LiO$_2$Br (P4$_2$/ncm), -2.4% biaxial strain in the (001) plane / r2SCAN+D3(BJ) / E$_{strain}$ 2.577 meV/atom / average of the two in-plane principal stresses (tension taken as positive) -1.087 GPa
Hf$_3$Ni$_3$Ge$_2$Si (P$\bar{6}$2m), +1.2% biaxial strain in the (10-10) plane / SevenNet-0 (machine-learned potential) / E$_{strain}$ 2.405 meV/atom / average of the two in-plane principal stresses (tension taken as positive) 2.148 GPa
silver mercury tin selenide (Ag$_2$HgSnSe$_4$) (Pmn2$_1$), +1% uniaxial strain along [010] / r2SCAN / E$_{strain}$ 0.295 meV/atom / stress along the uniaxial loading direction (positive for tension) 0.352 GPa
beta-cristobalite SiO2 (I-42d), +2.4% biaxial strain in the (100) plane / PET-MAD-S 1.6 (machine-learned potential) / E$_{strain}$ 5.484 meV/atom / average of the two in-plane principal stresses (tension taken as positive) 2.497 GPa
CaZrSeO$_6$ (P312), -1.6% biaxial strain in the (11-20) plane / r2SCAN / E$_{strain}$ 4.021 meV/atom / average of the two in-plane principal stresses (tension taken as positive) -2.840 GPa
In$_5$P$_4$Sb (I$\bar{4}$m2), +1.5% uniaxial strain along [001] / GFN1-xTB (tight binding) / E$_{strain}$ 0.892 meV/atom / stress along the uniaxial loading direction (positive for tension) 0.656 GPa
Pt4NiCu5 (P4/mmm), +1% biaxial strain in the (001) plane / PET-OMat-S (machine-learned potential) / E$_{strain}$ 0.834 meV/atom / average of the two in-plane principal stresses (tension taken as positive) 0.901 GPa
ZnNbF6 (Fm-3m), -0.5% biaxial strain in the (001) plane / PET-MAD-S 1.6 (machine-learned potential) / E$_{strain}$ 0.501 meV/atom / average of the two in-plane principal stresses (tension taken as positive) -1.071 GPa
KMgBiI6 (P312), +0.5% biaxial strain in the (0001) plane / r2SCAN+rVV10 / E$_{strain}$ 0.193 meV/atom / average of the two in-plane principal stresses (tension taken as positive) 0.158 GPa
barium copper silver antimonide (Ba$_2$CuAgSb$_2$) (P$\bar{6}$m2), +2% uniaxial strain along [11-20], other dimensions held / N12 / E$_{strain}$ 3.071 meV/atom / stress along the uniaxial loading direction (positive for tension) 1.765 GPa
magnesium tin selenide (Mg$_2$SnSe$_4$) (Fd$\bar{3}$m), +0.8% biaxial strain in the (001) plane / PET-OMAD-S+D3(BJ) (machine-learned potential) / E$_{strain}$ 0.669 meV/atom / average of the two in-plane principal stresses (tension taken as positive) 0.392 GPa
B2 CoFe (Pm$\bar{3}$m), +3% biaxial strain in the (110) plane / EAM (force field) / E$_{strain}$ 20.07 meV/atom / average of the two in-plane principal stresses (tension taken as positive) 8.748 GPa
Na$_2$HgSnS$_2$Te$_2$ (Fmm2), +1% uniaxial strain along [001] / r2SCAN / E$_{strain}$ 0.216 meV/atom / stress along the uniaxial loading direction (positive for tension) 0.207 GPa
Ni3In2Se2 (R-3m), +1% biaxial strain in the (0001) plane / MACE-MPA-0 (machine-learned potential) / E$_{strain}$ 1.185 meV/atom / average of the two in-plane principal stresses (tension taken as positive) 1.050 GPa
Sc$_2$PtCu$_2$ intermetallic (I4/mmm), -2.4% uniaxial strain along [110], other dimensions held / PET-OMat-S (machine-learned potential) / E$_{strain}$ 6.513 meV/atom / stress along the uniaxial loading direction (positive for tension) -5.451 GPa
tungsten titanium iridium oxide (WTiIr$_2$O$_8$) (Cmm2), +1% biaxial strain in the (100) plane / PBEsol / E$_{strain}$ 3.474 meV/atom / average of the two in-plane principal stresses (tension taken as positive) 5.383 GPa
W$_5$Ta intermetallic (P4/mmm), +2% biaxial strain in the (001) plane / PET-OMAD-S (machine-learned potential) / E$_{strain}$ 15.80 meV/atom / average of the two in-plane principal stresses (tension taken as positive) 7.866 GPa
lead tin selenide (PbSn$_4$Se$_5$) (C2/m), +1.2% biaxial strain in the (001) plane / SevenNet-l3i5 (machine-learned potential) / E$_{strain}$ 1.902 meV/atom / average of the two in-plane principal stresses (tension taken as positive) 0.898 GPa
rock-salt GaN (Fm-3m), -0.75% biaxial strain in the (110) plane / PBEsol / E$_{strain}$ 1.807 meV/atom / average of the two in-plane principal stresses (tension taken as positive) -4.143 GPa
ZnSiO$_3$ (Ibam), +1% uniaxial strain along [001] / r2SCAN / E$_{strain}$ 0.805 meV/atom / stress along the uniaxial loading direction (positive for tension) 1.878 GPa
ZrTa$_2$Fe$_3$ intermetallic (P4/mmm), +2.4% biaxial strain in the (001) plane, other dimensions held / EAM (force field) / E$_{strain}$ 17.28 meV/atom / average of the two in-plane principal stresses (tension taken as positive) 7.740 GPa
W$_3$Se$_2$Te$_4$ (P$\bar{6}$m2), +1% biaxial strain in the (0001) plane / r2SCAN+rVV10 / E$_{strain}$ 2.636 meV/atom / average of the two in-plane principal stresses (tension taken as positive) 1.727 GPa
In2O3 (C2/m), +3% biaxial strain in the (001) plane, other dimensions held / MACE-MPA-0 (machine-learned potential) / E$_{strain}$ 16.10 meV/atom / average of the two in-plane principal stresses (tension taken as positive) 4.418 GPa
barium bismuth arsenide (Ba$_3$BiAs$_4$) (Immm), +2.25% uniaxial strain along [001], other dimensions held / HSE06 / E$_{strain}$ 3.441 meV/atom / stress along the uniaxial loading direction (positive for tension) 1.461 GPa
MgPbSSe (R3m), +1.2% uniaxial strain along [0001] / PBEsol / E$_{strain}$ 0.743 meV/atom / stress along the uniaxial loading direction (positive for tension) 0.891 GPa
bismuth vanadium chloride (BiVCl$_6$) (R$\bar{3}$), +2% uniaxial strain along [0001] / r2SCAN (remark: doubtful) / E$_{strain}$ 28.11 meV/atom
strontium lead copper oxide (SrPbCu$_4$O$_6$) (C2/m), -3% uniaxial strain along [100] / SevenNet-0 (machine-learned potential) / E$_{strain}$ 6.642 meV/atom / stress along the uniaxial loading direction (positive for tension) -5.243 GPa
Ni$_3$Co$_3$Ga$_2$ intermetallic (Pmmm), +2.4% biaxial strain in the (001) plane / CHGNet 0.3.0 (machine-learned potential) / E$_{strain}$ 2.741 meV/atom / average of the two in-plane principal stresses (tension taken as positive) 1.539 GPa
Rh$_4$Co$_5$Ni intermetallic (P$\bar{6}$m2), +3% uniaxial strain along [11-20], other dimensions held / PET-OMat-S (machine-learned potential) / E$_{strain}$ 11.25 meV/atom / stress along the uniaxial loading direction (positive for tension) 9.227 GPa
Ba2SnGeO6 (P4/mmm), +1.2% biaxial strain in the (001) plane / MACE-MPA-0 (machine-learned potential) / E$_{strain}$ 3.038 meV/atom / average of the two in-plane principal stresses (tension taken as positive) 2.893 GPa
yttrium gallium tin silicide (YGaSnSi) (P4/mmm), +3% biaxial strain in the (110) plane / MACE-MPA-0 (machine-learned potential) / E$_{strain}$ 12.32 meV/atom / average of the two in-plane principal stresses (tension taken as positive) 3.007 GPa
USn3 (P4/mmm), +3% biaxial strain in the (110) plane / SevenNet-0 (machine-learned potential) / E$_{strain}$ 12.62 meV/atom / average of the two in-plane principal stresses (tension taken as positive) 2.780 GPa